DFT results

When monoclinic Cu2Nb4O11 in C2/c is calculated with r²SCAN+U, the magnetic moment per atom is 0.00 μB per atom.